Calculated properties

When the reaction [C4H9S]* + HfCl4 → Cl* + [C4H9S]HfCl3 at a full inhibitor layer of butanethiol (bound by BuSH → C4H9S* + ½ H2; 5.9 per nm²) on bare Cu(100) slab (surface cell area 1.01 nm², p = 10 Pa) is calculated with transition-state theory on rev-vdW-DF2//r2SCAN+rVV10 (remark: not checked against measurements; a higher saddle may lie on the way; from a constrained structure, not a true saddle; the true top may be higher; with estimated vibrations), the Arrhenius activation energy of the reaction from the adsorbed state at 250 °C is 2.39 eV, the log10 of the surface reaction rate constant relative to the adsorbed state, k in s⁻¹, T = 250 °C is -10.1 and the lg of the reactive collision probability at the surface at 250 °C is -24.9.

When bis(ethylcyclopentadienyl)ruthenium adsorbed on a full inhibitor layer of pyridine (bound by pyridine → C5H4N* + H*; 2.0 per nm²) on native oxide of molybdenum, modeled as amorphous MoO3 with 4.1 OH per nm² (1.46 nm² supercell) is calculated with transition-state theory on r2SCAN+rVV10 (remark: not checked against measurements; a structure isn't fully relaxed; one patch of a glass that a learned potential made; with estimated vibrations), the Arrhenius activation energy for molecular desorption (250 °C) is 0.87 eV, the log10(ν_des / s⁻¹) for desorption of the intact molecule at 250 °C is 18.2, the log10(k_des/s⁻¹) for molecular desorption at 150 °C is 7.9, the log10(k_des/s⁻¹) for molecular desorption at 250 °C is 9.9 and the log10(k_des/s⁻¹) for molecular desorption at 350 °C is 11.2.

We ran rev-vdW-DF2//r2SCAN+rVV10 on the reaction Si(nPr)Cl3 → Si(nPr)Cl2* + Cl* (Si(nPr)Cl3 = trichloro(propyl)silane) on amorphous HfO2 with 6.7 OH per nm² (1.19 nm² cell) (remark: r2SCAN+rVV10 missed its lab check on barriers; a lower path may exist; one patch of a glass that a learned potential made; other bonds change too) and found that its transition-state level, with the zero of energy at the separated reactants is -0.28 eV.

When MoO2Cl2 adsorbed on a full inhibitor layer of (dimethylamino)trimethylsilane (bound by SiMe3(NMe2) → SiC5H14N* + ½ H2; 1.9 per nm²), less one molecule per cell, on bare Ir(111) (1.59 nm² cell) is calculated with transition-state theory on optB88-vdW//r2SCAN+rVV10 (remark: not checked against measurements; with estimated vibrations), the Arrhenius activation energy for molecular desorption (400 °C) is 2.00 eV, the log10(k_des/s⁻¹) for molecular desorption at 250 °C is -1.4, the log10(k_des/s⁻¹) for molecular desorption at 400 °C is 3.0 and the log10(k_des/s⁻¹) for molecular desorption at 550 °C is 5.7.

We ran r2SCAN+rVV10 on the reaction O-H* + MoO2(acac)2 → O-MoO(OH)(acac)2* (MoO2(acac)2 = bis(acetylacetonato)dioxomolybdenum) on Cu2O(100) with 5.6 bridging OH per nm² (a model of copper's native oxide) (1.43 nm² cell) (remark: this method missed its lab check on barriers; a higher saddle may lie on the way; an unconfirmed saddle; crowded by its periodic images) and found that its activation barrier from the adsorbed state is 1.36 eV.

When bis(ethylcyclopentadienyl)ruthenium adsorbed on a full inhibitor layer of benzenethiol (bound by PhSH → C6H5S* + ½ H2; 1.9 per nm²), less one molecule per cell, on bare Ru(0001) (1.57 nm² cell) is calculated with r2SCAN+rVV10 (remark: not checked against measurements; the inhibitors move aside, over an unknown barrier), the molecular adsorption energy, E(surface + molecule) − E(surface) − E(molecule) is -2.21 eV.

When RuO4 adsorbed on a full inhibitor layer of acetic acid (bound by AcOH → C2H3O2* + ½ H2; 5.6 per nm²), less one molecule per cell, on pristine (100) surface of TiN (surface cell area 1.78 nm², p = 10 Pa) is calculated with transition-state theory on r2SCAN+rVV10 (remark: not checked against measurements; its electronic state is in doubt; with estimated vibrations), the log₁₀ of the equilibrium fractional surface coverage of the undissociated molecule at 250 °C, reactions excluded is 0.0.

When the reaction RuO4 → RuO3* + O* (opening one of the surface's Si-Si bonds, with one of its O inserted into a bond of the surface) on Cl-terminated Si(100)-(2×1), one Cl per surface dimer atom (1.18 nm² supercell) is calculated with optB88-vdW//r2SCAN+rVV10 (remark: not checked against measurements; a structure isn't fully relaxed; the product isn't quite the equation's), the reaction energy before product desorption, relative to the separated reactants is -3.74 eV.

When H2 adsorbed on hydroxylated monoclinic ZrO2(-111), with 4.5 bridging OH per nm², carrying the product of Ru(C6H6)(chd) → Ru(C6H6)* + chd (1.33 nm² supercell) is calculated with ωB97M-V//r2SCAN+rVV10 (remark: not checked against measurements), the molecular adsorption energy, E(surface + molecule) − E(surface) − E(molecule) is -0.20 eV.

When the reaction O-H* + MoO2Br2 → O-MoOBr2(OH)* on disordered RuO2 layer on Ru(0001), with 3.8 OH per nm² (a model of ruthenium's native oxide) (1.57 nm² cell, gas at 10 Pa) is calculated with transition-state theory on optB88-vdW//r2SCAN+rVV10 (remark: r2SCAN+rVV10 missed its lab check on sticking probabilities; a structure isn't fully relaxed; includes a change of the surface's moments; its electronic state is in doubt; one patch of a glass that a learned potential made; other bonds change too; the adsorbed molecule has a nearly broken bond; with estimated vibrations), the log10 of the surface reaction rate constant relative to the adsorbed state, k in s⁻¹, T = 250 °C is 4.5.

We ran transition-state theory on optB88-vdW//r2SCAN+rVV10 on MoO2Cl2 adsorbed on a full inhibitor layer of (dimethylamino)trimethylsilane (bound by SiMe3(NMe2) → SiC5H14N* + ½ H2; 0.9 per nm²) on adsorbate-free (010) face of NiSi (Miller indices referred to the Pnma cell with b shortest) (1.13 nm² supercell) (remark: not checked against measurements; the slab has a lower form; with estimated vibrations) and found that its Arrhenius activation energy for molecular desorption (400 °C) is 2.33 eV, its log10(k_des/s⁻¹) for molecular desorption at 250 °C is -4.2, its log10(k_des/s⁻¹) for molecular desorption at 400 °C is 0.8 and its log10(k_des/s⁻¹) for molecular desorption at 550 °C is 4.0.

When the reaction O-[C3H9Si]* + Hf(NMe2)4 → O-Hf(NMe2)3* + [C3H9Si]NMe2 (Hf(NMe2)4 = tetrakis(dimethylamido)hafnium) at a full inhibitor layer of (dimethylamino)trimethylsilane (bound by SiMe3(NMe2) + H* → SiC3H9* + C2H7N; 2.8 per nm²) on hydroxylated wurtzite ZnO(0001), with 5.6 bridging OH per nm² (1.44 nm² cell, gas at 10 Pa) is calculated with transition-state theory on rev-vdW-DF2//r2SCAN+rVV10 (remark: not checked against measurements; a higher saddle may lie on the way; from a constrained structure, not a true saddle; the polar slab has an unscreened field; the separated products may be too high; with estimated vibrations), the log₁₀ of the net reaction rate per surface site (s⁻¹) at 150 °C, side reactions ignored is -41.7, the log₁₀ of the net reaction rate per surface site (s⁻¹) at 250 °C, side reactions ignored is -35.2 and the log₁₀ of the net reaction rate per surface site (s⁻¹) at 350 °C, side reactions ignored is -30.8.

We ran transition-state theory on optB88-vdW//r2SCAN+rVV10 on H2 adsorbed on a full inhibitor layer of iodoethane (bound by EtI → C2H5* + I*; 2.6 per nm²) on bare Mo(110) slab (surface cell area 1.54 nm², p = 10 Pa) (remark: r2SCAN+rVV10 missed its lab check on layers' densities and losses) and found that its log₁₀ of the equilibrium fractional surface coverage of the undissociated molecule at 250 °C, reactions excluded is -6.6.

When RuO4 adsorbed on unpassivated (111)-oriented CoSi2 with a terminal Si-Co-Si trilayer (surface cell area 1.10 nm², p = 10 Pa) is calculated with transition-state theory on r2SCAN+rVV10 (remark: not checked against measurements), the log₁₀ of the equilibrium fractional surface coverage of the undissociated molecule at 250 °C, reactions excluded is 0.0.

We ran transition-state theory on optB88-vdW//r2SCAN+rVV10 on HfCl4 adsorbed on a full inhibitor layer of benzoic acid (bound by PhCOOH + OH* → C7H5O2* + H2O; 3.4 per nm²), less one molecule per cell, on OH-terminated amorphous SiO2 (4.1 OH nm⁻²) (1.45 nm² supercell) (remark: not checked against measurements; one patch of a glass that a learned potential made; the slab has a lower form; with estimated vibrations) and found that its Arrhenius activation energy for molecular desorption (250 °C) is 1.57 eV, its log10(k_des/s⁻¹) for molecular desorption at 150 °C is -0.4, its log10(k_des/s⁻¹) for molecular desorption at 250 °C is 3.2 and its log10(k_des/s⁻¹) for molecular desorption at 350 °C is 5.6.

When tetrakis(dimethylamido)hafnium adsorbed on a full inhibitor layer of octylphosphonic acid (bound by OctPO3H2 → PC8H18O3* + ½ H2; 5.4 per nm²) on bare W(110) slab (1.48 nm² supercell) is calculated with rev-vdW-DF2//r2SCAN+rVV10 (remark: not checked against measurements), the molecular adsorption energy, E(surface + molecule) − E(surface) − E(molecule) is -0.54 eV.